GFN1-xTB (tight binding) run on 2H-SSeW finished: atomic volume = 17.8 A^3/atom
CHGNet 0.3.0 (machine-learned potential) run on CdSe2Zn in No. 115 finished: atomic volume = 26.6 A^3/atom
PBE run on O6SnTiZn2 in No. 12 finished: ΔH_f = -1.92 eV atom⁻¹
LDA run on wurtzite magnesium telluride, (0001) in-plane biaxial strain of -3% finished: computed band gap = 2.41 eV [measured: unstrained MgTe (β, wurtzite, P63mc): band gap = 3.49 eV (direct)]
SCAN run on hafnium titanate (HfTiO4) in No. 119, (110) in-plane biaxial strain of +1% finished: computed band gap = 2.71 eV [measured: HfTiO4 (orthorhombic, Pbcn): optical gap = 3.42 eV (nanostructure, nanocrystalline sputtered film, allowed indirect transition, optical transmission)]
PBEsol run on IrCu2 in I4/mmm, -1% biaxial strain in the (110) plane finished: mean density of states in a window of roughly ±0.2 eV centred on E_F = 0.903 states/eV per atom, mean carrier speed at the Fermi energy = 3.729 10⁵ m/s, strain energy per atom = 2.596 meV per atom
PBEsol run on NaLiSe2 in P-3m1 finished: atomic volume = 21.9 A^3/atom
HSE06@PBE run on Ga3InN6Y2 in No. 157, (0001) in-plane biaxial strain of -3% finished: computed minimum direct band gap = 2.661 eV